Calculated properties

ωB97X-D3(BJ) run on gaseous Cr(OH)⁺, quintet, cation of: hydroxochromium finished: Cr–O distance = 1.742 angstrom